Calculated properties

[r2SCAN+rVV10] ScMoN3 (space group Ama2, orthorhombic), +4.5% biaxial strain in the (100) plane: E_strain = 25.93 meV atom⁻¹, direction-averaged in-plane stress σip (positive for tension) = 5.753 GPa
[PBEsol] antifluorite Mg2Si, +2% biaxial strain in the (111) plane, other dimensions held: E_strain = 7.183 meV atom⁻¹, direction-averaged in-plane stress σip (positive for tension) = 2.616 GPa
[r2SCAN] In2Ga4NP4As (space group P1, triclinic), +0.5% biaxial strain in the (100) plane: E_strain = 0.508 meV atom⁻¹, direction-averaged in-plane stress σip (positive for tension) = 0.785 GPa
[TM] MgAg2SiSe4 (space group I-42m, tetragonal), +1.5% uniaxial strain along [001]: E_strain = 0.470 meV atom⁻¹, uniaxial normal stress (compression negative) = 0.425 GPa